r2SCAN+rVV10 gives one F atom on free-standing graphene with a six-atom hole (one ring) whose 6 rim atoms each carry one F (position: landing site) a distance from the midplane of the sheet of 1.47 Å, a Bader charge q on the F atom of -0.63 e, a magnetic moment of F inside the projector-augmented-wave sphere of 0.02 Bohr magnetons, a closest F···C contact distance between guest and sheet of 1.40 Å, a maximum displacement of the membrane atoms of 0.80 Å and a total magnetic moment of 1 Bohr magnetons.

r2SCAN+rVV10 predicts that one Br atom on free-standing graphene with a four-atom hole (one C and its three neighbours) (position: landing site) has a distance from the midplane of the sheet of 2.24 Å, a Bader charge q on the Br atom of -0.16 e, a magnetic moment of Br inside the projector-augmented-wave sphere of 0.00 Bohr magnetons, a closest Br···C contact distance between guest and sheet of 2.07 Å, a maximum displacement of the membrane atoms of 0.31 Å and a total magnetic moment of 0.00 Bohr magnetons.

r2SCAN+rVV10 predicts that one Se atom on free-standing monolayer 1H-MoS₂ with two S vacancies, one in each face and as close as they can be (saddle-point configuration for penetration) (remark: bonds of the sheet break open) has a distance from the midplane of the sheet of 0.00 Å, a Bader charge q on the Se atom of -0.58 e, a magnetic moment of Se inside the projector-augmented-wave sphere of 0.07 Bohr magnetons, a closest Se···Mo contact distance between guest and sheet of 2.29 Å, a maximum displacement of the membrane atoms of 0.66 Å and an energy cost of deforming the sheet of 4.26 eV.

r2SCAN+rVV10 gives one Si atom on free-standing monolayer 1H-WS₂ with two S vacancies, one in each face and as close as they can be (saddle-point configuration for penetration) (remark: bonds of the sheet break open) a distance from the midplane of the sheet of 0.00 Å, a Bader charge q on the Si atom of 0.84 e, a magnetic moment of Si inside the projector-augmented-wave sphere of 0.00 Bohr magnetons, a closest Si···W contact distance between guest and sheet of 2.27 Å, a maximum displacement of the membrane atoms of 0.63 Å and an energy cost of deforming the sheet of 5.14 eV.